First-principles data

Task: estimate the HSE06 result for RuCo2Ni2Si10 (R3m).
Answer: computed band gap Eg 0.00 eV

Q: What does GW (G₀W₀@HSE06) give for C6H16O14 (P-1) (at 1 GPa)?
A: The computed band gap Eg is 8.55 eV.

Task: estimate the vdW-DF-C09 result for In2O2ClBr (#25).
Answer: computed band gap Eg 2.12 eV

Task: estimate the DD-PBE0 result for GeS2 (P3121).
Answer: computed band gap Eg 2.91 eV
In the lab, GeS2 (amorphous) shows an optical gap of 3.07 eV.

Q: What does rev-vdW-DF2 give for ZrP2O6H2 (#164) (biaxially strained by -0.8% in the (0001) plane)?
A: The computed band gap Eg is 4.38 eV.

Task: estimate the HSE06 result for Cd2Mg2SSe3 (P3m1).
Answer: computed band gap Eg 2.33 eV

Task: estimate the GW (G₀W₀@r²SCAN) result for cubic KCdF3 (Pm-3m).
Answer: computed band gap Eg 6.43 eV

Task: estimate the AM05 result for Ta2FeIr3 (#65) (in the unit cell of V2FeIr3).
Answer: computed band gap Eg 0.00 eV